Calculated properties

Crystal	Case	Method	Remark	Overall barrier (largest rise from any state to a later one, desorption included) [eV]
F-terminated α-Al2O3(0001) (15.3 F/nm²)	ligand transfer F* + TiCl4 → Cl* + TiFCl3, which hands Cl to a top Al atom (originally bonded to 3 O and 3 F; already with 2 Cl in place of as many F), 1.37 nm² cell	r²SCAN+rVV10	this method missed its lab check on barriers; a higher saddle may lie on the way; a lower path may exist; a surface atom is also pulled from its site; the product has a lower form; the saddle may be that of another motion	2.70